{"formula": "GdNiAl₄", "sg": "Cmcm", "xc": "r2SCAN meta-GGA", "log moment slope with log volume": 0.07, "hydrostatic bulk modulus [GPa]": 96.9}